Computed values

When Cu2SiSe3 [Cc] is calculated with HSEsol, the magnetization M is 0.0 μB per atom.
When CdZn2 [Fm-3m] is calculated with r²SCAN, the magnetization M is 0.0 μB per atom.